DFT results

When the etch step (*CH2)2(*O)SiF + HF(g) + NH3(g) → (*CH2)2SiF2 + *OH + NH3(g) (HF breaking the Si-O back bond, with NH3 as the proton's relay; CH2 in place of two of the site's O neighbours) on α-cristobalite SiO$_{2}$ cut along the (101) plane and hydroxylated to 4.9 Q³ Si–OH groups per nm² (lateral cell size: 1.63 nm²) is calculated with r2SCAN+rVV10, the theoretical electronic band gap of the thin slab prior to the step, with surface states included is 6.29 eV and the theoretical thin-slab band gap including surface states after the reaction step and removal of any gaseous product is 6.36 eV. When the etch step (*Ge)(*GeH)(*Si)SiH → the surface without it + SiH2(g) (SiH2 leaving, with its neighbour's H) on Si$_{0.5}$Ge$_{0.5}$(100)(2×1) with two H per dimer (one on each atom) (at the Si that starts bonded to H at 1.49, Si at 2.36, Ge at 2.40 and Ge at 2.45 Å, whose 2.40 Å bond breaks, whose 2.36 Å bond breaks, whose 2.45 Å bond breaks, 1.22 nm² cell) is calculated with HSE06-D3(BJ)//r2SCAN+rVV10 (remark: its k-points omit Γ, so the gap may be too wide; one random arrangement of the alloy; the saddle covers only part of the step), the theoretical thin-slab band gap including surface states at the transition state is 2.06 eV. When the etch step F(g) → F (on the site's own Ge), with none of the surface's bonds parted (the first reaction of F• near the Ge-Ge back bond of (*Ge)3GeCl) on Cl-terminated Ge(111) (one Cl per surface Ge atom) (lateral cell size: 1.25 nm²) is calculated with HSE06-D3(BJ)//r2SCAN+rVV10 (remark: its k-points omit Γ, so the gap may be too wide), the theoretical electronic band gap of the thin slab prior to the step, with surface states included is 1.72 eV, the highest occupied orbital energy of the initial slab on the absolute vacuum scale is -6.53 eV and the LUMO level of the slab before the etch step (E$_{vac}$ = 0) is -4.81 eV. We ran HSE06-D3(BJ)//r2SCAN+rVV10 on the etch step (*Si)2(*SiH)SiBr + Br2(g) → (*Si)2SiBr2 + *SiHBr (Br2 breaking the Si-Si dimer bond) on Si(100)-2×1 with the dangling bond of every dimer atom saturated by one H (lateral cell size: 1.18 nm²) (remark: its k-points omit Γ, so the gap may be too wide) and found that its theoretical electronic band gap of the thin slab prior to the step, with surface states included is 2.10 eV, its highest occupied orbital energy of the initial slab on the absolute vacuum scale is -5.71 eV, its LUMO level of the slab before the etch step (E$_{vac}$ = 0) is -3.61 eV and its theoretical thin-slab band gap including surface states at the transition state is 1.54 eV. When the reaction Ti(NMe2)4 → Ti(NMe2)3* + NMe2* (dissociative adsorption) on bare β-Si3N4(0001) (computational cell spanning 1.50 nm^2) is calculated with HSE06-D3(BJ)//r2SCAN+rVV10, the theoretical thin-slab band gap with surface states for the starting surface is 3.77 eV, the top of the slab's occupied states referenced to vacuum before the step is -6.76 eV, the vacuum-aligned lowest empty level of the slab before the surface reaction is -3.00 eV and the theoretical band gap of the thin slab at the transition state (surface states included) is 1.72 eV. We ran HSE06-D3(BJ)//r2SCAN+rVV10 on the reaction O-H* + O-B(OH)2* → (O)2B(OH)* + H2O (condensation; following O-H* + BCl3 → O-BCl2* + HCl and then O-BCl2* + H2O → O-BCl(OH)* + HCl and then O-BCl(OH)* + H2O → O-B(OH)2* + HCl; the grafted B is bonded to one O of the surface) on hydroxylated α-Al$_{2}$O$_{3}$ (0001) with a bridging OH density of 15.3 nm⁻² (computational cell spanning 1.37 nm^2) and found that its theoretical thin-slab band gap with surface states for the starting surface is 5.80 eV, its top of the slab's occupied states referenced to vacuum before the step is -6.55 eV, its vacuum-aligned lowest empty level of the slab before the surface reaction is -0.75 eV, its theoretical band gap of the thin slab at the transition state (surface states included) is 5.98 eV, its theoretical thin-slab band gap including surface states after the reaction and removal of any gaseous product is 5.97 eV and its E$_{HOMO}$ − E$_{vac}$ of the slab after the reaction step with any gaseous product removed is -6.79 eV.